Computed values

When manganese antimonide(11-20) (P63/mmc) (d_slab = 8.0 Å) is calculated with WC, the magnetic moment per atom is 1.59 Bohr magnetons per atom.
We ran PBE on the (001) surface of Fe3Ni4 (C2/m) (5.8 Å film) and found that its magnetic moment per atom is 1.57 Bohr magnetons per atom.
We ran PBEsol on PdCo3(100) (Imm2) (d_slab = 5.1 Å) and found that its magnetic moment per atom is 1.45 Bohr magnetons per atom.
When CoFeTaSc(110) (P4mm) (d_slab = 4.3 Å) is calculated with r2SCAN, the magnetic moment per atom is 0.36 Bohr magnetons per atom.
When ordered MnP0.5As0.5(010) (Pmc21) (d_slab = 11.8 Å) is calculated with PBEsol, the magnetic moment per atom is 0.90 Bohr magnetons per atom.
When the (110) surface of L10 FePt (P4/mmm) (11.4 Å film) is calculated with PBEsol, the magnetic moment per atom is 1.66 Bohr magnetons per atom.
We ran PBE on L21 SnCo2Ti(110) (d_slab = 8.6 Å) and found that its magnetic moment per atom is 0.24 Bohr magnetons per atom.
When L12 PdFe3 (Pm-3m) is calculated with r2SCAN+rVV10, the magnetic moment per atom is 2.25 Bohr magnetons per atom.